1. Hf3S4Se2 (#8), two-dimensional crystal, 1-layer-thick film: PBE0@PBE VBM depth below vacuum 6.71 eV
2. In3PAsSb, (100) slab, approximately 9 Å in thickness, {100}-oriented in the parent tetragonal frame, bismuth in place of the outermost arsenic: DFT (PBE) VBM depth below vacuum 4.22 eV
3. AgTaO3 (silver tantalum oxide) (#167), (11-20) face, film 11.0 angstroms in thickness: DFT (PBEsol) VBM depth below vacuum 5.68 eV
4. InBP2 (R3m), (11-20) surface, 5.4 Å film: DFT (PBE) VBM depth below vacuum 4.11 eV
5. AlBN2 (#26), (0 1 0) face, film 15.0 angstroms in thickness: HSE06@PBE VBM depth below vacuum 6.13 eV
6. BaClBr (#129), (1 0 0) face, film 12.3 angstroms in thickness: SCAN VBM depth below vacuum 7.62 eV
7. ordered Mg0.25Cd0.75O (#8), (0 1 0) face, film 8.9 angstroms in thickness: HSE06 hybrid DFT VBM depth below vacuum 6.58 eV
8. cubic CsO4Cl (F-43m), (110) surface, 8.6 Å film: PBE+D3(BJ) (remark: doubtful: the cell's symmetry or starting geometry may have kept it from a lower structure) VBM depth below vacuum 6.49 eV